Simulation summary

| Formula | Space group | Theory | Result |
|---|---|---|---|
| Au1 La4 Pt2 | #122 | r2SCAN, from the Fermi surface | mean plasma frequency 1.69 eV |
| CuMgVO4 | Cmcm | hybrid DFT (HSE06) | calculated least direct gap 2.82 eV |